r2SCAN+D3(BJ) run on Li2CaPbCl6 (lithium calcium lead chloride) (space group R3), +3% uniaxial strain along [0001] finished: computed smallest direct gap = 4.785 eV
WC run on VMn2Si (vanadium manganese silicide) (space group P4/mmm), +3% biaxial strain in the (001) plane finished: magnetic moment = 0.2 μB/atom
BEEF-vdW run on Ti3Ru intermetallic (space group Fm-3m), at 10 GPa (remark: doubtful) finished: volume = 15 Å³/atom
SG4 run on Sc2Ti2BiSb (scandium titanium bismuth antimonide) (space group Cmmm) finished: computed band gap = 0.0 eV
HISS+SOC run on Ta3MoN2 (tantalum molybdenum nitride) (space group P3m1), +3% biaxial strain in the (0001) plane, other dimensions held finished: computed band gap = 0.0 eV
DFT (LDA) run on CsGaCdCl6 (cesium gallium cadmium chloride) (space group P312) finished: bulk modulus = 29 GPa
DFT-HSE06 run on Be2SnPbPAs3 (space group P1) finished: computed smallest direct gap = 0.916 eV
SevenNet-0+D3(BJ) (machine-learned potential) run on C6H18B3Cl6N3Pb3 (space group R3c) finished: formation energy = -0.5 eV/atom